DFT results

r2SCAN gives PtNiLa<sub>2</sub> [Amm2] a bandwidth of hyperbolic dispersion of 0.00 eV and an average interband contribution to Im(ε) in the 800–2500 nm range of 20.
HSE06 predicts that TbCsTe<sub>4</sub> [P4/nbm] (remark: 4f levels left out) has a calculated minimum direct energy gap of 1.47 eV, a calculated energy gap including spin-orbit interaction of 0.65 eV and a calculated direct band gap with SOC of 1.41 eV.
HSE06 predicts that Pd<sub>2</sub>OF<sub>2</sub> [I4<sub>1</sub>/amd] has a calculated minimum direct energy gap of 2.92 eV and a calculated energy gap including spin-orbit interaction of 2.89 eV.
r2SCAN predicts that Al<sub>2</sub>Au<sub>3</sub>Mg<sub>3</sub> [P6<sub>3</sub>/mcm] has an Au 5d orbital occupancy per atom of 9.7, a normalized first moment of the occupied Au 5d projected density of states about E<sub>F</sub> of -5.57 eV, an Al 3p orbital occupancy per atom of 2.8 and a normalized first moment of the occupied Al 3p projected density of states about E<sub>F</sub> of -4.17 eV.
r²SCAN+rVV10 predicts that PuNaCl<sub>6</sub> [P-31m] has a Pu-projected spin moment magnitude from a calculation with spin-orbit coupling of 2.96 μ_B.
r2SCAN gives Mg6NiPt5 [Cmmm] an interband imaginary permittivity ε″ at 3 eV of 9.4 and an interband imaginary permittivity ε″ at 5 eV of 4.9.
r2SCAN gives GaZr<sub>4</sub>AsN<sub>2</sub> [P-6m2] an interband imaginary permittivity ε″ at 0.5 eV of 56, an interband imaginary permittivity ε″ at 0.75 eV of 43, an interband imaginary permittivity ε″ at 1 eV of 35, an interband imaginary permittivity ε″ at 1.25 eV of 26, an interband imaginary permittivity ε″ at 1.5 eV of 24 and an interband imaginary permittivity ε″ at 2 eV of 21.
r2SCAN predicts that NdCeN<sub>2</sub> [R-3m] has a ⟨q<sub>Bader</sub>⟩(Ce) of 1.84 e, a ⟨q<sub>Bader</sub>⟩(Nd) of 1.75 e and a ⟨q<sub>Bader</sub>⟩(N) of -1.79 e.
r²SCAN+rVV10 shifted to the HSE06 gap predicts that ThLiRbS<sub>3</sub> [Cmcm] has an E<sub>onset</sub> (direct absorption, α = 1/μm) of 4.02 eV, a calculated absorption onset relative to the band gap of 0.27 eV, an E<sub>onset</sub> (direct absorption, α = 10/μm) of 4.25 eV, a linear absorption coefficient (direct transitions, 589 nm) of 0.00 per μm and a photovoltaic efficiency limit of a 0.5 μm film from direct optical transitions of 0.0 %.
r²SCAN shifted to the HSE06 gap gives LaCaNaH<sub>6</sub> [P3] an E<sub>onset</sub> (direct absorption, α = 1/μm) of 4.49 eV, a calculated absorption onset relative to the band gap of 0.37 eV, an E<sub>onset</sub> (direct absorption, α = 10/μm) of 4.64 eV, a linear absorption coefficient (direct transitions, 589 nm) of 0.00 per μm and a photovoltaic efficiency limit of a 0.5 μm film from direct optical transitions of 0.0 %.
r2SCAN gives In<sub>4</sub>La<sub>2</sub>CaSr [R-3m] an In 5p orbital occupancy per atom of 2.3 and a normalized first moment of the occupied In 5p projected density of states about E<sub>F</sub> of -1.48 eV.
r²SCAN+U predicts that brannerite-type CuV2O6 [C2/m] has a heat of formation of -2.0 eV atom⁻¹.